First-principles data

Compound	Space group	Theory	Result	expt.
RuNiSi2 (ruthenium nickel silicide)	P21, No. 4	SevenNet-l3i5 (machine-learned potential)	VRH shear modulus G 62.30 GPa; Young's modulus E in the Hill approximation 170.4 GPa	-
wurtzite HgS	-	PET-OMat-S (machine-learned potential)	elastic constant C44 14.01 GPa; polycrystalline Poisson's ratio ν (Hill average) 0.356; isotropic aggregate VP 3.163 km/s; polycrystalline shear wave velocity 1.496 km/s; θD from the mean sound velocity 167.0 K	HgS (cinnabar, P3121): longitudinal speed of sound 2.4 km/s, transverse speed of sound 1.27 km/s; HgS (phase not stated): Debye temperature 152 K (calorimetric, extrapolated to 0 K)